Simulation summary

1. gaseous AlMe3(NCMe), name: (acetonitrile)trimethylaluminium: G0W0@ωB97X-D3(BJ)//ωB97X-D3(BJ) (remark: not checked against measurements) electron binding energy of occupied level 2, numbered downward from the highest with degenerate levels taken together 11.3 eV, electron binding energy of occupied level 3, numbered downward from the highest with degenerate levels taken together 12.6 eV, electron binding energy of occupied level 4, numbered downward from the highest with degenerate levels taken together 12.9 eV, electron binding energy of occupied level 5, numbered downward from the highest with degenerate levels taken together 14.1 eV, electron binding energy of occupied level 6, numbered downward from the highest with degenerate levels taken together 16.6 eV, electron binding energy of occupied level 7, numbered downward from the highest with degenerate levels taken together 17.3 eV